| crystal | symmetry | system | functional | remark | IP [eV] |
|---|---|---|---|---|---|
| PbF2 (lead fluoride) | Fm-3m | (111) slab, F-terminated, with Pb beneath, from the bulk band edges | HSE06 hybrid DFT | - | 7.55 |
| lacunar spinel AlMo4S8 (311) | F-43m | terminated by Mo (out of AlMo), with 2 S and Mo beneath, from the bulk band edges | r2SCAN meta-GGA | - | 4.15 |
| Na3As | P63/mmc | (10-11) surface, ending in Na over 2 Na, from the bulk band edges | HSE06 hybrid DFT | - | 2.87 |
| Ca2CrVO7 (20-1) | Cm | terminated by 2 O, with O beneath, from the bulk band edges | HSE06 hybrid DFT | - | 6.88 |
| ZnGaON (010) | Pca21 | ZnO-terminated, with GaN beneath, from the bulk band edges | HSE06 hybrid DFT | - | 6.23 |
| BaTm2CoO5 (001) | Pnma | Co-terminated, with 2 O beneath, from the bulk band edges | r²SCAN+U | 4f levels left out | 4.43 |
| YScN2 (10-17) | R-3m | terminated by a half-occupied layer of Y, with N beneath, from the bulk band edges | r2SCAN meta-GGA | - | 2.71 |
| chalcopyrite copper gallium sulfide (110) | - | CuGaS2-terminated, with CuGaS2 beneath, from the bulk band edges | HSE06 hybrid DFT | - | 6.00 |